DFT results

Q: What does rev-vdW-DF2 give for the Ir adatom on B-precovered Ir(111) (23.3 B/nm²) (1.03 nm² cell) (remark: the search may have missed a lower arrangement of the layer)?
A: The nearest-neighbour Ir_ads–B_surf distance is 2.13 Å and the minimum Ir(ads)-Ir(surf) bond distance is 2.61 Å.